| Formula | Symmetry | Theory | Result |
|---|---|---|---|
| BaCl6MnNa | C2 | r2SCAN+U+rVV10 | magnetisation μ_0M 0.19 T |
| Na3PuS6U2 | C2/m | r2SCAN meta-GGA | magnetisation μ_0M 0.45 T; degree of spin polarisation at the Fermi energy 100 % |